* face-centered cubic platinum, neutral H_i defect, 27-atom cell, from the pure elements: optB86b-vdW (remark: doubtful: it includes the strain energy of another functional's geometry) energy of formation 0.71 eV
* Na2S (Pnma), neutral Na vacancy (3-fold site), 24-atom cell, S-rich: DFT (PBEsol) energy of formation 1.20 eV
* PtSnTe4 (P2/m), neutral Sn_Pt defect, 24-atom cell, from the pure elements: DFT-LDA (remark: doubtful: it includes the strain energy of another functional's geometry) energy of formation 0.96 eV
* GaAl3O6 (R3), neutral Ga-on-Al antisite (site 2 of 3), 70-atom cell, from the pure elements: DFT (PBE) energy of formation 3.05 eV
* zirconia (Pca21), neutral H_i defect, 24-atom cell, O-rich: SevenNet-l3i5 (machine-learned potential) energy of formation 1.44 eV
* ordered Sc0.5In0.5N (P3m1), neutral Va_N defect (next to 3 In and 1 Sc), under -2% of biaxial strain in the (0001) plane, 36-atom cell, from the pure elements: r2SCAN meta-GGA (remark: doubtful: it includes the strain energy of another functional's geometry) energy of formation 2.20 eV
* ordered MnS0.25Se1.75 (R3), neutral Va_Mn defect (next to 6 Se), 24-atom cell, from the pure elements: PET-OMat-S (machine-learned potential) energy of formation 1.62 eV
* Ti3TaSi4 (Pmmm), neutral Si_Ti defect (site 2 of 3), 32-atom cell, from the pure elements: r2SCAN meta-GGA energy of formation 1.66 eV
* silicon (C2/m), neutral Va_Si defect (site 2 of 4), 48-atom cell, from the pure elements: DFT (PBE) (remark: doubtful) energy of formation 3.63 eV
* ordered Cd0.5Mg0.5Te (P3m1), neutral Va_Mg defect, 36-atom cell, from the pure elements: PBE+D3(BJ) (remark: doubtful: it includes the strain energy of another functional's geometry) energy of formation 3.65 eV
* Ru2ZnGe (P4/mmm), neutral O interstitial, 32-atom cell, from the pure elements: DFT (PBEsol) energy of formation -0.17 eV
* AuCrS2 (R-3m), neutral H interstitial, 32-atom cell, from the pure elements: DFT (PBEsol) energy of formation 0.44 eV